DFT results

r2SCAN meta-GGA gives Ca2Pd2Ag [Immm] a phonon-limited resistivity at 300 K along the best direction in r2SCAN, with any correction for spin-orbit coupling of 5.91 μΩ cm.